## MgCuZn in Imma, orthorhombic
DFT-PBE results
density of states within about 0.2 eV of the Fermi level: 0.231 states/eV per atom

## PdAu$_{3}$Sn in P3m1, trigonal, under biaxial strain of -2.25% in the (0001) plane
DFT-r2SCAN results
density of states within about 0.2 eV of the Fermi level: 0.403 states/eV per atom
mean in-plane stress, positive in tension: -3.031 GPa

## Hg$_{3}$Bi$_{2}$ in Pn$\bar{3}$m, cubic
DFT-PBE results
remark: doubtful
density of states within about 0.2 eV of the Fermi level: 0.465 states/eV per atom

## TiIrO$_{4}$ in Cmmm, orthorhombic, +2% [001] uniaxial strain
DFT-PBEsol results
density of states within about 0.2 eV of the Fermi level: 0.375 states/eV per atom
energy relative to the unstrained cell: 5.268 meV/atom
uniaxial stress, positive in tension: 8.052 GPa

## RuWCN in Pmm2, orthorhombic, with the lattice vectors of TaWCN
MS2 results
density of states within about 0.2 eV of the Fermi level: 0.874 states/eV per atom
mean Fermi velocity: 2.677 10⁵ m/s

## ordered Si$_{0.5}$Ge$_{0.5}$ in P6$_{3}$/mmc, hexagonal
revTPSS results
density of states within about 0.2 eV of the Fermi level: 0.370 states/eV per atom
energy relative to the P3m1 structure: 239.5 meV/atom

## LiNiP in P4/nmm, tetragonal, with the lattice vectors of LiBeP
DFT-PBE results
density of states within about 0.2 eV of the Fermi level: 0.713 states/eV per atom

## Si5C4Ge in Imm2, -2.25% biaxial strain in the (001) plane
DFT (LDA) results
density of states within about 0.2 eV of the Fermi level: 0.092 states/eV per atom

## NaIn2 in I4/mmm
DFT-PBEsol results
density of states within about 0.2 eV of the Fermi level: 0.322 states/eV per atom
mean Fermi velocity: 9.167 10⁵ m/s

## InTaSe$_{4}$ in Cmmm, orthorhombic, with the lattice vectors of BiTaSe$_{4}$
PBEsol+D3(BJ)-ATM+SOC results
density of states within about 0.2 eV of the Fermi level: 0.260 states/eV per atom

## FeNiB$_{2}$ in Amm2, orthorhombic, shear strain of +0.75% between the [001] and [010] directions
DFT-r2SCAN results
density of states within about 0.2 eV of the Fermi level: 0.264 states/eV per atom
mean Fermi velocity: 4.656 10⁵ m/s
spin polarisation near the Fermi level: 17.86 %
largest spin moment on one atom: 1.526 μB

## KCaWNbO6 in F-43m, at 10 GPa
DFT-PBEsol results
density of states within about 0.2 eV of the Fermi level: 0.221 states/eV per atom

## ZnSiSb$_{2}$ in P4/mmm, tetragonal
DFT-PBEsol results
density of states within about 0.2 eV of the Fermi level: 0.454 states/eV per atom

## CuPbO2, sheet
DFT (LDA) results
density of states within about 0.2 eV of the Fermi level: 0.222 states/eV per atom

## Ni$_{3}$Cu$_{3}$Sn$_{2}$ in Amm2, orthorhombic
DFT-PBEsol results
density of states within about 0.2 eV of the Fermi level: 0.548 states/eV per atom

## TaMoN2 in P-6m2, at 6 GPa
BLYP results
density of states within about 0.2 eV of the Fermi level: 0.438 states/eV per atom

## MnFePtPd in Pmmm, orthorhombic
DFT-PBE results
remark: not the ground state
density of states within about 0.2 eV of the Fermi level: 1.040 states/eV per atom
mean Fermi velocity: 3.083 10⁵ m/s
spin polarisation near the Fermi level: -57.21 %
largest spin moment on one atom: 3.571 μB

## TiScO$_{3}$ in R3c, rhombohedral
r2SCAN+rVV10 results
density of states within about 0.2 eV of the Fermi level: 0.241 states/eV per atom
spin polarisation near the Fermi level: 97.58 %
largest spin moment on one atom: 0.800 μB

## corundum-type Ti2O3 in R-3c, +1% uniaxial strain along [0001]
DFT (LDA) results
remark: doubtful
density of states within about 0.2 eV of the Fermi level: 0.439 states/eV per atom

## Ru$_{4}$Ir in P$\bar{3}$m1, trigonal, -0.5% [0001] uniaxial strain
DFT (LDA) results
density of states within about 0.2 eV of the Fermi level: 0.825 states/eV per atom

## ZrTiP2Cl2, ultrathin sheet, +0.5% biaxial strain in its plane
DFT (LDA) results
remark: doubtful
density of states within about 0.2 eV of the Fermi level: 0.126 states/eV per atom

## Ti$_{4}$C$_{3}$N in Pm$\bar{3}$m, cubic
DFT-r2SCAN results
density of states within about 0.2 eV of the Fermi level: 0.203 states/eV per atom
shear modulus (Hill average): 207.2 GPa
Young's modulus (Hill average): 496.6 GPa
elastic constant C11: 552.9 GPa
elastic constant C12: 135.1 GPa
elastic constant C44: 206.1 GPa

## L12 ScPd3 in Pm-3m
r2SCAN+rVV10 results
density of states within about 0.2 eV of the Fermi level: 0.591 states/eV per atom
mean Fermi velocity: 3.974 10⁵ m/s

## HfN in P6$_{3}$/mmc, hexagonal
revPBE results
density of states within about 0.2 eV of the Fermi level: 0.365 states/eV per atom
mean Fermi velocity: 5.024 10⁵ m/s

## Pt$_{2}$Pd$_{2}$GeSi$_{3}$ in Pm, monoclinic
DFT-PBEsol results
density of states within about 0.2 eV of the Fermi level: 0.246 states/eV per atom

## NaLiBa6N2 in P-6m2, +3% biaxial strain in the (0001) plane
DFT-r2SCAN results
density of states within about 0.2 eV of the Fermi level: 0.667 states/eV per atom

## HfSe$_{2}$ in P$\bar{3}$m1, trigonal, with the lattice vectors of HfS$_{2}$
DFT (LDA) results
density of states within about 0.2 eV of the Fermi level: 0.144 states/eV per atom

## Ir$_{2}$Pd in I4/mmm, tetragonal, under biaxial strain of -0.8% in the (001) plane
DFT-PBEsol results
density of states within about 0.2 eV of the Fermi level: 1.248 states/eV per atom
mean Fermi velocity: 4.138 10⁵ m/s
energy relative to the unstrained cell: 2.809 meV/atom
mean in-plane stress, positive in tension: -3.956 GPa

## Fe$_{2}$Ni$_{3}$ in I4/mmm, tetragonal
DFT-r2SCAN results
density of states within about 0.2 eV of the Fermi level: 0.627 states/eV per atom
spin polarisation near the Fermi level: -57.71 %
largest spin moment on one atom: 2.930 μB

## La2WS6 in R-3
RPBE results
remark: doubtful
density of states within about 0.2 eV of the Fermi level: 0.117 states/eV per atom

## FePtNi6 in Fm-3m, +2% biaxial strain in the (111) plane, other dimensions held
DFT-PBE results
density of states within about 0.2 eV of the Fermi level: 1.232 states/eV per atom
spin polarisation near the Fermi level: -71.24 %
largest spin moment on one atom: 3.119 μB
energy relative to the unstrained cell: 13.32 meV/atom
mean in-plane stress, positive in tension: 8.579 GPa

## Mn$_{2}$Co$_{4}$GeSb in R$\bar{3}$m, rhombohedral
DFT-r2SCAN results
density of states within about 0.2 eV of the Fermi level: 0.216 states/eV per atom
spin polarisation near the Fermi level: 98.59 %
largest spin moment on one atom: 3.390 μB